Calculated properties

1. Ba2HgZnO4 in P4/mmm, neutral O vacancy (5-fold site), under +2% of biaxial strain in the (001) plane (on the ordered crystal's own axes), 32-atom cell, from the pure elements: PBE defect formation energy 1.7 eV